Calculated properties

## Zr₃O [P6₃/mcm]
r2SCAN results
net magnetic moment: 0.00 μB per atom